First-principles data

Crystal; Case; Functional; Remark; Density of states within about 0.2 eV of the Fermi level [states/eV per atom]
Ca3Mg2Al7; (100)-oriented film, thickness ≈ 14 Å, indices referred to the ordered cell, Ga substituted for the outermost Al; GGA-PBEsol; doubtful: a label or description may not fit the structure that was computed; 0.457